Calculated properties

Ta-Ir-Co compound TaIrCo [P6$_{3}$/mmc], (10$\bar{1}$0) slab, 7.3 Å thick layer | HISS+SOC (remark: doubtful: it includes the strain energy of another functional's geometry) | γ$_{surf}$ 2.79 J m⁻²
Mg-Pd compound MgPd$_{8}$ [I4/mmm], (100) slab, 4.1 Å thick layer | EAM (force field) | γ$_{surf}$ 1.80 J m⁻²
InGaBP3 [Cm], (010) surface, 5.5 Å film | DFT (r2SCAN) | γ$_{surf}$ 0.82 J m⁻²
La6PtSe5 [C2/m], (010) surface, 12.8 Å film | r²SCAN+SOC (remark: doubtful: it includes the strain energy of another functional's geometry) | γ$_{surf}$ 0.84 J m⁻²
Ta3Mo2Fe [P4/mmm], (101) surface, 9.0 Å film | hybrid DFT (HSE06) (remark: doubtful: it includes the strain energy of another functional's geometry) | γ$_{surf}$ 3.10 J m⁻²
HfTi$_{2}$C$_{2}$N [P3m1], (11$\bar{2}$0) slab, 7.8 Å thick layer | DFT (r2SCAN) | γ$_{surf}$ 3.52 J m⁻²
1T-PdSe$_{2}$, (11$\bar{2}$0) slab, 3.8 Å thick layer | r²SCAN+rVV10 (remark: doubtful: it includes the strain energy of another functional's geometry) | γ$_{surf}$ 0.59 J m⁻²
LaVO4 [I41/a], (001) surface, 8.9 Å film | DFT (r2SCAN) | γ$_{surf}$ 0.73 J m⁻²
BaCaCdPAs [Cmc2$_{1}$], (100) slab, 8.7 Å thick layer | SCAN (remark: doubtful: it includes the strain energy of another functional's geometry) | γ$_{surf}$ 0.89 J m⁻²
Sr-Ag-In compound SrAgIn [P$\bar{6}$2m], (10$\bar{1}$0) slab, 13.5 Å thick layer | DFT (r2SCAN) | γ$_{surf}$ 0.72 J m⁻²
Ti-Rh compound TiRh$_{8}$ [I4/mmm], (110) slab, 22.8 Å thick layer | PET-OMAD-S (machine-learned potential) | γ$_{surf}$ 2.34 J m⁻²
LiTlSe$_{2}$ (lithium thallium selenide) [I$\bar{4}$2d], (110) slab, 8.4 Å thick layer | WC (remark: doubtful: it includes the strain energy of another functional's geometry) | γ$_{surf}$ 0.34 J m⁻²